Calculated properties

According to hybrid DFT (HSE06), MgAgAs-type TiPtGe (+1% (111) biaxial strain) has a computed E$_{g}$ of 1.54 eV.

At the DFT (PBEsol) level, RbYCdN2 in P-4m2 (remark: doubtful: the gap is so narrow that the bands may be crossed or inverted) shows a computed E$_{g}$ of 0.12 eV.

According to DFT (PBE), InGaAlN$_{3}$ in Imm2 (+2.4% (001) biaxial strain) has a computed E$_{g}$ of 1.01 eV.

At the HSE06@PBE level, GeSi$_{2}$N$_{4}$ in R3m (+1.2% (11-20) biaxial strain) shows a computed E$_{g}$ of 3.85 eV.